Relaxed structures from a DFT study of the reaction Co(CO)3(NO)* → Co(CO)3* + NO* on Al/Co-terminated CoAl(110) precovered with 3.3 C2H5 per nm²

They can include metastable forms and reference structures, such as a clean host or a free molecule. Learned potentials proposed many of the starting structures, and made any amorphous part.

A slab (Al32C6Co32H15), relaxed in rev-vdW-DF2 with the first 32 atoms held:
85
Lattice="9.8332 0 0 -3.2777 9.2708 0 0 0 22.5" pbc="T T F"
Al 0 0 6
Co 2.458 0 6
Al 4.917 0 6
Co 7.375 0 6
Co -0.819 2.318 6
Al 1.639 2.318 6
Co 4.097 2.318 6
Al 6.555 2.318 6
Al -1.639 4.635 6
Co 0.819 4.635 6
Al 3.278 4.635 6
Co 5.736 4.635 6
Co -2.458 6.953 6
Al 0 6.953 6
Co 2.458 6.953 6
Al 4.917 6.953 6
Co 0.819 1.159 8.007
Al 3.278 1.159 8.007
Co 5.736 1.159 8.007
Al 8.194 1.159 8.007
Al 0 3.477 8.007
Co 2.458 3.477 8.007
Al 4.917 3.477 8.007
Co 7.375 3.477 8.007
Co -0.819 5.794 8.007
Al 1.639 5.794 8.007
Co 4.097 5.794 8.007
Al 6.555 5.794 8.007
Al -1.639 8.112 8.007
Co 0.819 8.112 8.007
Al 3.278 8.112 8.007
Co 5.736 8.112 8.007
Co 7.374 0.003 10.003
Al 1.639 2.314 9.999
Co 4.1 2.33 10.004
Al 6.555 2.315 10
Co 9.003 2.322 9.979
Co 0.817 4.626 10.007
Al 3.271 4.641 10.031
Co 5.734 4.637 9.989
Co -2.438 6.935 10.008
Al 0.003 6.948 10.024
Co 2.45 6.957 10.007
Al 4.922 6.953 9.997
Al -3.264 9.269 10.037
Co -0.814 9.267 9.999
Al 1.657 9.269 10.042
Al 8.178 4.64 10.069
Co 4.133 5.851 11.938
Co 5.723 8.042 11.947
Al 3.381 1.122 12.012
Co 5.841 1.205 12.031
Co 0.942 1.287 12.034
Co 7.274 3.303 12.022
Co 2.438 3.376 12.017
Al -0.12 3.491 11.998
Co 0.81 8.094 11.988
Al 8.322 1.082 12.052
Al 4.862 3.56 12.054
Al 1.689 5.736 12.068
Al 6.605 5.743 12.132
Co -0.722 5.894 12.074
Al 3.286 8.129 12.132
Al -1.7 8.162 12.065
H 5.815 1.491 13.726
C 1.263 2.537 13.672
C 6.291 2.576 13.709
H 2.124 3.358 13.687
C 0.134 5.993 13.963
H 0.866 8.109 13.973
H 0.411 3.154 14.057
H 5.428 3.159 14.12
H 1.067 5.437 14.219
H -0.65 5.411 14.477
C 0.261 7.384 14.592
H 2.597 1.131 14.714
H 8.116 1.814 14.685
H -0.724 7.848 14.751
C 1.646 1.658 14.885
C 7.295 2.522 14.882
H 0.876 0.896 15.071
H 7.743 3.512 15.053
H 0.795 7.361 15.561
H 6.799 2.207 15.819
H 1.756 2.27 15.799
